Compound & Space group & Case & Theory & Computed minimum direct band gap [eV] & observed \\
\hline
orthorhombic lanthanum indate & Pnma, #62 & biaxial ε∥ = +1%, (001) plane & GGA-PBE & 2.645 & - \\
Cd5PbS6 & Cm & on the lattice of Cd5HgS6 & PBE0@PBE & 3.191 & - \\
SiC & R-3m & - & HSE06@PBE & 2.670 & SiC (cubic, F-43m): smallest direct gap = 6.0 eV (300 K) \\
wurtzite SiGe & P63mc & - & r2SCAN+rVV10 & 0.782 & - \\
AlBiO6Sc2 & R3, #146 & biaxial ε∥ = +2%, (0001) plane & HSEsol & 3.699 & - \\
GePbS3Se & P1, #1 & - & GLLB-SC & 1.542 & - \\
H4Li2Ni & I4/mmm, #139 & - & HSE & 2.425 & - \\
Si11Sn & P-4m2, #115 & biaxial ε∥ = +1%, (001) plane & HSE & 0.853 & - \\
Sn3S5Se & P3m1 & - & LDA & 1.175 & - \\
ScInN2 & P4/mmm & - & GW (G0W0 from PBE) & 1.337 & - \\
2H-AuAlO2 & P63/mmc & - & HSE06@PBE & 2.523 & - \\
CdCs2O6SSe & R3m, #160 & at 1.5 gigapascals & GGA-PBEsol & 3.688 & - \\
1T-hafnium disulfide & - & +1.12% shear deformation between [1-100] and [0001] & GW (G0W0 from PBE) & 2.800 & - \\
reidite-type hafnium silicate & - & - & PBE0@PBE & 7.776 & - \\
Cu3NaO2 & R-3m, #166 & at 2.5 gigapascals & HSE03 & 2.506 & - \\
AlGa2P3 & I-4m2, #119 & with the lattice vectors of Ga2AlAs3 & GLLB-SC & 2.296 & - \\
In2Al2PAs3 & R3m & - & LDA & 0.711 & - \\
NaSnP & P63mc & +1% biaxial strain in the (10-10) plane & AM05 & 1.159 & - \\
AgCl & Cmcm & on the lattice of InCl & HSE06@PBE & 2.898 & unstrained AgCl (phase not stated): smallest direct gap = 5.46 eV (4.2 K, exciton peak plus binding energy, optical absorption) \\
rubidium cadmium bromide (RbCdBr3) & P63mc, #186 & - & PBE0 & 4.490 & - \\
rhombohedral bismuth selenide & - & - & HSE & 0.577 & band gap = 0.27 eV (tetradymite, 298 K) \\
Cs2Se2Te & Cmc21, #36 & - & r2SCAN0 & 2.413 & - \\
As2Mg4O9 & P-3c1, #165 & biaxial ε∥ = -3.6%, (0001) plane & PBE+D4 & 3.441 & - \\
BeF6Pd & R-3, #148 & - & WC & 1.517 & - \\